We ran HSE06 + transition-state theory with r2SCAN prefactors on interstitial H in amorphous In-Ga-Zn oxide (In:Ga:Zn = 1:3:6) (154-atom sample no. 4) (remark: a learned potential made the glass; the activation energy is too high, to judge by measurements) and found that its diffusion activation energy of the defect (charge state +1, 100–400 °C) is 1.00 eV and its log10 of the diffusion prefactor in cm²/s (charge +1, 100 to 400 °C) is -1.4. We ran r2SCAN + transition-state theory on an O vacancy in amorphous In-Ga-Zn oxide (In:Ga:Zn = 4:1:1) (mean over samples) (remark: a learned potential made the glass; not checked against measurements) and found that its diffusion activation energy of the defect (charge state +2, 100–400 °C) is 1.27 eV. When interstitial hydrogen in amorphous indium gallium oxide (In:Ga = 2:1) (180-atom sample no. 7) is calculated with HSE06 + transition-state theory with r2SCAN prefactors (remark: a learned potential made the glass; the activation energy is too high, to judge by measurements), the diffusion activation energy of the defect (charge state +1, 100–400 °C) is 1.41 eV and the log10 of the diffusion prefactor in cm²/s (charge +1, 100 to 400 °C) is -1.0. When hydrogen interstitial in melt-quenched amorphous InGaZnO4 (3 K/ps) (168-atom sample no. 6) is calculated with HSE06 + transition-state theory with r2SCAN prefactors (remark: a learned potential made the glass; the activation energy is too high, to judge by measurements), the diffusion activation energy of the defect (charge state +1, 100–400 °C) is 1.55 eV and the log10 of the diffusion prefactor in cm²/s (charge +1, 100 to 400 °C) is -0.7. When H interstitial in amorphous In-Ga-Zn-O (In:Ga:Zn = 2:1:1) (171-atom sample no. 2) is calculated with r2SCAN + transition-state theory (remark: a learned potential made the glass; the activation energy is too high, to judge by measurements), the diffusion activation energy of the defect (charge state +1, 100–400 °C) is 1.19 eV and the log10 of the diffusion prefactor in cm²/s (charge +1, 100 to 400 °C) is -1.6. When an O vacancy in amorphous In-Ga-Zn oxide (In:Ga:Zn = 3:1:1) (168-atom sample no. 6) is calculated with HSE06 + transition-state theory with r2SCAN prefactors (remark: a learned potential made the glass; not checked against measurements), the diffusion activation energy of the defect (charge state +2, 100–400 °C) is 1.78 eV and the log10 of the diffusion prefactor in cm²/s (charge +2, 100 to 400 °C) is 0.7. When interstitial hydrogen in amorphous indium gallium oxide (In:Ga = 3:1) (180-atom sample no. 3) is calculated with r2SCAN + transition-state theory (remark: a learned potential made the glass; the activation energy is too high, to judge by measurements), the diffusion activation energy of the defect (charge state +1, 100–400 °C) is 1.10 eV and the log10 of the diffusion prefactor in cm²/s (charge +1, 100 to 400 °C) is -1.6. When interstitial H in amorphous In-Ga-Zn oxide (In:Ga:Zn = 10:1:1) (177-atom sample no. 1) is calculated with HSE06 + transition-state theory with r2SCAN prefactors (remark: a learned potential made the glass; the activation energy is too high, to judge by measurements), the diffusion activation energy of the defect (charge state +1, 100–400 °C) is 1.71 eV and the log10 of the diffusion prefactor in cm²/s (charge +1, 100 to 400 °C) is -0.5. We ran HSE06 + transition-state theory with r2SCAN prefactors on interstitial H in amorphous In-Ga oxide (In:Ga = 1:2) (180-atom sample no. 3) (remark: a learned potential made the glass; the activation energy is too high, to judge by measurements) and found that its diffusion activation energy of the defect (charge state +1, 100–400 °C) is 1.16 eV and its log10 of the diffusion prefactor in cm²/s (charge +1, 100 to 400 °C) is -1.1. We ran HISS + transition-state theory with r2SCAN prefactors on oxygen vacancy in amorphous In–Ga–Zn–O (In:Ga:Zn = 3:2:1) (174-atom sample no. 5) (remark: a learned potential made the glass; not checked against measurements) and found that its diffusion activation energy of the defect (charge state +2, 100–400 °C) is 1.31 eV and its log10 of the diffusion prefactor in cm²/s (charge +2, 100 to 400 °C) is -1.5. We ran HSE06 (relaxed in HSE06) + transition-state theory with r2SCAN prefactors on oxygen vacancy in amorphous In–Ga–Zn–O (In:Ga:Zn = 3:1:2) (168-atom sample no. 5) (remark: a learned potential made the glass; not checked against measurements; the highest saddle's energy is only estimated) and found that its diffusion activation energy of the defect (charge state +2, 100–400 °C) is 1.18 eV and its log10 of the diffusion prefactor in cm²/s (charge +2, 100 to 400 °C) is -0.6. We ran r2SCAN + transition-state theory on oxygen vacancy in amorphous In–Ga–Zn–O (In:Ga:Zn = 1:3:2) (168-atom sample no. 4) (remark: a learned potential made the glass; not checked against measurements; corrected for the glass's own relaxation) and found that its diffusion activation energy of the defect (charge state +2, 100–400 °C) is 1.32 eV and its log10 of the diffusion prefactor in cm²/s (charge +2, 100 to 400 °C) is -1.2. We ran HISS + transition-state theory with r2SCAN prefactors on oxygen vacancy in amorphous In–Ga–Zn–O (In:Ga:Zn = 2:1:2) (161-atom sample no. 4) (remark: a learned potential made the glass; not checked against measurements; corrected for the glass's own relaxation) and found that its diffusion activation energy of the defect (charge state +2, 100–400 °C) is 1.62 eV and its log10 of the diffusion prefactor in cm²/s (charge +2, 100 to 400 °C) is -1.6. When oxygen vacancy in amorphous In–Ga–Zn–O (In:Ga:Zn = 2:1:3) (mean over samples) is calculated with HSE06 + transition-state theory with r2SCAN prefactors (remark: a learned potential made the glass; not checked against measurements), the diffusion activation energy of the defect (charge state +2, 100–400 °C) is 1.39 eV. We ran HSE06 + transition-state theory with r2SCAN prefactors on an O vacancy in amorphous In-Ga-Zn oxide (In:Ga:Zn = 2:3:1) (174-atom sample no. 3) (remark: a learned potential made the glass; not checked against measurements) and found that its diffusion activation energy of the defect (charge state +2, 100–400 °C) is 1.32 eV and its log10 of the diffusion prefactor in cm²/s (charge +2, 100 to 400 °C) is -2.8. We ran HISS + transition-state theory with r2SCAN prefactors on H interstitial in amorphous In-Ga-Zn-O (In:Ga:Zn = 1:4:1) (174-atom sample no. 1) (remark: a learned potential made the glass; the activation energy is too high, to judge by measurements) and found that its diffusion activation energy of the defect (charge state +1, 100–400 °C) is 1.40 eV and its log10 of the diffusion prefactor in cm²/s (charge +1, 100 to 400 °C) is -0.8. When oxygen vacancy in amorphous In–Zn–O (In:Zn = 2:1) (168-atom sample no. 6) is calculated with HSE06 + transition-state theory with r2SCAN prefactors (remark: a learned potential made the glass; not checked against measurements), the diffusion activation energy of the defect (charge state +2, 100–400 °C) is 0.90 eV and the log10 of the diffusion prefactor in cm²/s (charge +2, 100 to 400 °C) is -1.6. We ran DD-PBE0 + transition-state theory with r2SCAN prefactors on oxygen vacancy in amorphous In–Zn–O (In:Zn = 1:2) (156-atom sample no. 3) (remark: a learned potential made the glass; not checked against measurements) and found that its diffusion activation energy of the defect (charge state +2, 100–400 °C) is 1.33 eV and its log10 of the diffusion prefactor in cm²/s (charge +2, 100 to 400 °C) is -1.7. We ran HSE06 + transition-state theory with r2SCAN prefactors on H interstitial in amorphous In-Ga-Zn-O (In:Ga:Zn = 5:1:6) (162-atom sample no. 4) (remark: a learned potential made the glass; the activation energy is too high, to judge by measurements) and found that its diffusion activation energy of the defect (charge state +1, 100–400 °C) is 1.00 eV and its log10 of the diffusion prefactor in cm²/s (charge +1, 100 to 400 °C) is -1.6. When missing oxygen atom in the amorphous In2O3 network (180-atom sample no. 1) is calculated with HISS + transition-state theory with r2SCAN prefactors (remark: a learned potential made the glass; not checked against measurements; corrected for the glass's own relaxation; a lower path may be missing), the diffusion activation energy of the defect (charge state +2, 100–400 °C) is 0.95 eV and the log10 of the diffusion prefactor in cm²/s (charge +2, 100 to 400 °C) is -1.0. We ran HISS + transition-state theory with r2SCAN prefactors on oxygen vacancy in amorphous Ga–Zn–O (Ga:Zn = 1:1) (162-atom sample no. 1) (remark: a learned potential made the glass; not checked against measurements; the highest saddle's energy is only estimated) and found that its diffusion activation energy of the defect (charge state +2, 100–400 °C) is 1.99 eV and its log10 of the diffusion prefactor in cm²/s (charge +2, 100 to 400 °C) is -1.8. When oxygen vacancy in amorphous In–Ga–Zn–O (In:Ga:Zn = 1:1:2) (162-atom sample no. 7) is calculated with HISS + transition-state theory with r2SCAN prefactors (remark: a learned potential made the glass; not checked against measurements; corrected for the glass's own relaxation), the diffusion activation energy of the defect (charge state +2, 100–400 °C) is 1.44 eV and the log10 of the diffusion prefactor in cm²/s (charge +2, 100 to 400 °C) is -0.9. When a-Ga2O3 with interstitial H (180-atom sample no. 2) is calculated with HISS + transition-state theory with r2SCAN prefactors (remark: a learned potential made the glass; the activation energy is too high, to judge by measurements), the diffusion activation energy of the defect (charge state +1, 100–400 °C) is 1.27 eV and the log10 of the diffusion prefactor in cm²/s (charge +1, 100 to 400 °C) is -1.1. When interstitial hydrogen in amorphous indium gallium oxide (In:Ga = 1:1) (180-atom sample no. 8) is calculated with DD-PBE0 + transition-state theory with r2SCAN prefactors (remark: a learned potential made the glass; the activation energy is too high, to judge by measurements), the diffusion activation energy of the defect (charge state +1, 100–400 °C) is 1.57 eV and the log10 of the diffusion prefactor in cm²/s (charge +1, 100 to 400 °C) is -0.5.